Simulation summary

With DFT-r2SCAN, we obtain for Cu2Cr3SbS8 [R-3m, No. 166] a cell volume per atom of 18.0 Å3/atom. Calculations on ThRu2Ge2 [I4/mmm] with DFT-r2SCAN yield an incompressibility of 163 GPa. With DFT-r2SCAN, we obtain for Mn2CoB2 [Cmmm] an elastic shear modulus of 162 GPa and a Young's modulus of 391 GPa. With DFT-r2SCAN, we obtain for V6CoNi [Pm-3, No. 200] an elastic shear modulus of 110 GPa and a Young's modulus of 283 GPa.